DFT results

| Crystal | Space group | Theory | Mean atomic volume [A^3/atom] |
|---|---|---|---|
| GeSn2C2 | R3m | rVV10 | 19 |
| MoSSe | P6̄m2 | PBE+D3(BJ) | 18 |